Simulation summary

Q: What does RPBE on r2SCAN geometries give for Zn_Hf in a-Hf41Si11N48 (averaged over sites) (remark: not checked against measurements; a learned potential made the glass; some hops differ from the host atom's; only 2 sites gave a value; sites were chosen for an easy hop of the host's atom)?
A: The binding energy with an adjacent hafnium vacancy, positive when binding is favorable is -0.56 eV and the relative activation energy for vacancy hopping vs Hf (barrier difference less binding) is -1.16 eV.